Calculated properties

thermal ALD of Rh on Rh(100) from [RhCl(CO)2]2, then Al(CH3)3, doses: 10 Pa for 2 s then 100 Pa for 10 s, with 5 s purges by a mean-field microkinetic model on optB88-vdW//rev-vdW-DF2 (worse than guessing on published processes) (remark: this model missed its lab check; the model has no sink for the precursor's carbon, so any that stays limits growth; saturation is unsure, as dense layers rebuild the surface; no growth of Rh, with solid C favoured; that may be false, as this functional puts deposition too far uphill) -> net Rh growth per cycle (100 °C) 0.00 atoms/nm², net Rh growth per cycle (200 °C) 0.00 atoms/nm², net Rh growth per cycle (300 °C) 0.00 atoms/nm², net Rh growth per cycle (400 °C) 0.00 atoms/nm²